{"compound": "CdZnSn₂O₆", "space_group": "R3", "method": "PBE", "a-axis lattice constant [Å]": 5.469, "c lattice constant [Å]": 14.69, "mass density [g/cc]": 6.694, "nearest-neighbor distance averaged over all atoms [Å]": 2.082}
{"compound": "Pt₂CuAu", "space_group": "Fm-3m", "method": "PET-MAD-S 1.6 (machine-learned potential)", "c11 [GPa]": 137.4, "c12 [GPa]": 212.5, "c44 [GPa]": 57.49}